DFT results

- alpha-aluminum oxide, tantalum-on-aluminum substitution, net spin moment: 0 μB for charge +2, 1 μB for charge +1: HSE06 configuration coordinate displacement ΔQ for the +2/+1 transition 1.20 amu^½ Å, largest shift in atomic position between the relaxed +2 and +1 charge states 0.10 Å